Computed values

r2SCAN ΔSCF on r2SCAN+rVV10 geometries run on surface-hydroxylated (0001) α-Al₂O₃ (areal density of bridging OH = 15.3 nm⁻²), Al atom (in C2H6AlO3; bonded to O and C, and to 3 O of the surface) of the adsorbed product of the step O-AlMe2* + O3 → O-AlMe(OOOMe)* (earlier: AlMe3 monomer binds at O-H and loses Me as CH4), coverage 0.73 per nm² (remark: its lab check passed, but had no case like this; its calibration, in a metal, may not carry over; the product may have lower forms) finished: Al 2p3/2 binding energy (referenced to the vacuum level of the adsorbate-free surface, calibrated to one measured line) = 77.44 eV
RPBE//rev-vdW-DF2 run on reaction Mo((CH3)3CNH)((CH3)3CN)(NH2)* → Mo((CH3)3CN)(NH2)* + (CH3)3CNH* on Mo/N-terminated β-Mo2N(001) (remark: the program warned about an electronic state) finished: barrier height from the adsorbed reactant to the transition state = 0.51 eV
r2SCAN+rVV10//rev-vdW-DF2 run on the reaction Al(Me-amd)(C2H5)2* → Al(Me-amd)(C2H5)* + C2H5* on Al/Rh-terminated RhAl(110), Me-amd: N,N'-dimethylacetamidinate (remark: the same calculation in rev-vdW-DF2 missed its lab check) finished: barrier height from the adsorbed reactant to the transition state = 0.22 eV, apparent activation energy relative to the gas-phase reactant = -1.82 eV
r2SCAN+rVV10 run on β-Si₃N₄(0001) with a mixed termination of 6.0 NH and 6.0 Cl per nm², etch step (*N)2(*NH)SiCl + HCl(g) → (*N)2SiCl2···*NH2 (HCl adding across the Si-N back bond (to *NH)), 1.50 nm² cell (remark: so low a frequency is only rough) finished: lower limit for the imaginary reaction-coordinate frequency of the activated complex = 110 1/cm